Calculated properties

Q: What does PET-OMat-S (machine-learned potential) give for NdCo2B2 [I4/mmm]?
A: The E_f is -0.49 eV per atom.

Q: What does rVV10 give for AsPN2F4 [Cm]?
A: The E_f is -1.33 eV per atom.

Q: What does DFT-PBEsol give for TiAlN [I-4m2]?
A: The E_f is -0.87 eV per atom.

Task: estimate the hybrid DFT (HSE06) result for indium sulfide (In2S3) [I4_1/amd].
Answer: E_f -0.68 eV per atom
Experiment gives In2S3 (I41/amd) a formation enthalpy of -355.6 kJ/mol (298 K).